Task: estimate the HSE06 ΔSCF on r²SCAN+rVV10 geometries result for a C atom (in a molecule with no bond to the surface; bonded to 3 H and Si; one of 3 alike) of intact adsorbed SiMe3(NEt2) on amorphous SiO<sub>2</sub> surface at a coverage of 4.1 OH per nm² (coverage 0.69 per nm²) (remark: its lab check passed, but had no case like this; one small patch, and a learned potential made the glass; the surface is metastable, as it has a lower form; at best metastable, as a reacted form is lower).
Answer: carbon 1s ionisation energy referred to the adsorbate-free surface's vacuum level after calibration against a single measured line 289.59 eV

Task: estimate the PBEsol ΔSCF on r²SCAN+rVV10 geometries result for a C atom (in C4O4W; bonded to O and W, and to 2 Ru of the surface; one of 2 alike) of the adsorbed product of the step W(CO)5* → W(CO)4* + CO* (earlier: W(CO)6 dissociates at its bond to CO) on bare Ru(0001) (coverage 0.99 per nm²) (remark: its lab check passed, but had no case like this; the product may have lower forms).
Answer: binding energy of the C 1s photoemission line (zero at the Fermi level, calibrated using one measured line) 285.18 eV